Calculated properties

Q: What does hybrid DFT (HSE06) give for the CsYbI3(001) surface (Pnma, orthorhombic) (film 8.3 angstroms in thickness) (remark: 4f levels left out)?
A: The conduction band minimum below the vacuum level is 2.2 eV.